When arsenic monosulfide (Ccc2) is calculated with r2SCAN+rVV10, the net spin moment is 0.00 μB per atom.